Computed values

Calculations on a (001) slab of cesium silver telluride CsAg2Te2 [I4/mmm, tetragonal] (slab: large) with BEEF-vdW, on RPBE's structures (remark: relaxed again to a volume 10% larger than its try's) yield a HCOO adsorption energy (BEEF-vdW) of -0.78 eV.